First-principles data

rev-vdW-DF2 run on layer of adsorbed NH2 on silicon-terminated TiSi2 (111) with the C54 structure (Strukturbericht), 1.36 nm² surface supercell (remark: the surface itself rearranges; lies above a mixture of thinner and denser layers in rev-vdW-DF2) finished: Φ at 7.3 adsorbates per nm² = 2.58 eV, mean net charge per adsorbate from Bader analysis, coverage 7.3 per nm² = -0.78 e, Φ at 8.8 adsorbates per nm² = 2.51 eV, mean net charge per adsorbate from Bader analysis, coverage 8.8 per nm² = -0.77 e
r2SCAN+rVV10 run on pseudomorphic rhenium on silver (110), 1-ML overlayer finished: Φ = 4.71 eV, minimum interatomic distance between the first monolayer and substrate Ag = 2.78 Å, net atomic charge from Bader analysis, per first-layer atom = 0.13 e, magnitude of the topmost atomic layer's Hirshfeld magnetic moment per atom (spin only) = 2.31 Bohr magnetons, εd − EF (top layer) = -0.55 eV
r2SCAN+rVV10 run on pseudomorphic nickel on osmium (0001), 3 monolayers finished: Φ = 4.37 eV, minimum interatomic distance between the first monolayer and substrate Os = 2.56 Å, net atomic charge from Bader analysis, per first-layer atom = 0.03 e, magnitude of the topmost atomic layer's Hirshfeld magnetic moment per atom (spin only) = 0.89 Bohr magnetons, εd − EF (top layer) = -1.59 eV
rev-vdW-DF2 run on BH(ads) on Mo(111), 1.2 nm² surface supercell finished: Φ at 0.8 adsorbates per nm² = 4.30 eV, mean net charge per adsorbate from Bader analysis, coverage 0.8 per nm² = -0.76 e, Φ at 5.8 adsorbates per nm² = 4.66 eV, mean net charge per adsorbate from Bader analysis, coverage 5.8 per nm² = -0.67 e, Φ at 8.3 adsorbates per nm² = 4.76 eV, mean net charge per adsorbate from Bader analysis, coverage 8.3 per nm² = -0.65 e
rev-vdW-DF2 run on adlayer of dmpd on Ru(10-15), 1.35 nm² cell, dmpd: 2,4-dimethylpentadienyl finished: Φ at 3.0 adsorbates per nm² = 3.53 eV, mean net charge per adsorbate from Bader analysis, coverage 3.0 per nm² = -0.47 e
rev-vdW-DF2 run on HCOO(ads) on Co(0001), 0.85 nm² surface supercell finished: Φ at 1.2 adsorbates per nm² = 4.89 eV, mean net charge per adsorbate from Bader analysis, coverage 1.2 per nm² = -0.64 e, Φ at 2.4 adsorbates per nm² = 4.64 eV, mean net charge per adsorbate from Bader analysis, coverage 2.4 per nm² = -0.64 e, Φ at 3.5 adsorbates per nm² = 4.43 eV, mean net charge per adsorbate from Bader analysis, coverage 3.5 per nm² = -0.63 e
r2SCAN+rVV10 run on pseudomorphic Fe on Ti(0001), 2 monolayers (remark: the slab's magnetism may be an artefact) finished: Φ = 4.11 eV, minimum interatomic distance between the first monolayer and substrate Ti = 2.64 Å, magnitude of the topmost atomic layer's Hirshfeld magnetic moment per atom (spin only) = 3.19 Bohr magnetons, εd − EF (top layer) = -1.27 eV
rev-vdW-DF2 run on adlayer of cod on Al-terminated θ-CuAl2(001), 1.83 nm² cell, cod: 1,5-cyclooctadiene finished: Φ at 0.5 adsorbates per nm² = 4.07 eV, mean net charge per adsorbate from Bader analysis, coverage 0.5 per nm² = -1.33 e, Φ at 1.1 adsorbates per nm² = 4.09 eV, mean net charge per adsorbate from Bader analysis, coverage 1.1 per nm² = -1.34 e, Φ at 1.6 adsorbates per nm² = 4.17 eV, mean net charge per adsorbate from Bader analysis, coverage 1.6 per nm² = -1.31 e
rev-vdW-DF2 run on an adlayer of AlCl on W(110), 1.14 nm² cell finished: Φ at 0.9 adsorbates per nm² = 5.43 eV, mean net charge per adsorbate from Bader analysis, coverage 0.9 per nm² = 0.53 e, Φ at 7.0 adsorbates per nm² = 5.26 eV, mean net charge per adsorbate from Bader analysis, coverage 7.0 per nm² = 0.53 e, Φ at 8.8 adsorbates per nm² = 5.09 eV, mean net charge per adsorbate from Bader analysis, coverage 8.8 per nm² = 0.53 e
r2SCAN+rVV10 run on pseudomorphic Pb on Mo(100), 3 monolayers (remark: the slab's magnetism may be an artefact) finished: Φ = 3.94 eV, minimum interatomic distance between the first monolayer and substrate Mo = 3.03 Å, net atomic charge from Bader analysis, per first-layer atom = -0.15 e, magnitude of the topmost atomic layer's Hirshfeld magnetic moment per atom (spin only) = 0.00 Bohr magnetons
rev-vdW-DF2//r2SCAN+rVV10 run on clean Cu(111) surface after uptake of 1.5 I atoms/nm², surface unit cell of 0.66 nm² (remark: r2SCAN+rVV10 missed its lab check on level shifts) finished: work function Φ = 4.86 eV, work function change relative to the unmodified surface = -0.20 eV
rev-vdW-DF2 run on an adlayer of MeCp on Al/Sc-terminated Al3Sc(111), 2.03 nm² cell finished: Φ at 0.5 adsorbates per nm² = 4.15 eV, mean net charge per adsorbate from Bader analysis, coverage 0.5 per nm² = -0.60 e, Φ at 1.0 adsorbates per nm² = 3.98 eV, mean net charge per adsorbate from Bader analysis, coverage 1.0 per nm² = -0.61 e, Φ at 1.5 adsorbates per nm² = 3.85 eV, mean net charge per adsorbate from Bader analysis, coverage 1.5 per nm² = -0.62 e
rev-vdW-DF2 run on OH-covered Co/Si-terminated CoSi2(110), 1.21 nm² surface supercell (remark: lies above a mixture of thinner and denser layers in rev-vdW-DF2) finished: Φ at 4.9 adsorbates per nm² = 4.26 eV, mean net charge per adsorbate from Bader analysis, coverage 4.9 per nm² = -0.79 e, Φ at 6.6 adsorbates per nm² = 3.91 eV, mean net charge per adsorbate from Bader analysis, coverage 6.6 per nm² = -0.78 e
PBEsol on rescaled r2SCAN geometries run on Ag (Fm-3m), unsupported (111) film with a thickness of 3.08 nm, made, 13 ML thick (remark: this method missed its lab check on elements' work functions) finished: work function Φ = 4.63 eV
r2SCAN+rVV10 run on pseudomorphic palladium on a single layer of WSe2, 1-ML overlayer finished: Φ = 4.75 eV, minimum interatomic distance between the first monolayer and substrate Se = 2.56 Å, net atomic charge from Bader analysis, per first-layer atom = 0.01 e, magnitude of the topmost atomic layer's Hirshfeld magnetic moment per atom (spin only) = 0.00 Bohr magnetons, εd − EF (top layer) = -1.81 eV
r2SCAN+rVV10 run on pseudomorphic Cu on Al(100), 2 monolayers finished: Φ = 4.38 eV, minimum interatomic distance between the first monolayer and substrate Al = 2.55 Å, magnitude of the topmost atomic layer's Hirshfeld magnetic moment per atom (spin only) = 0.00 Bohr magnetons, εd − EF (top layer) = -2.33 eV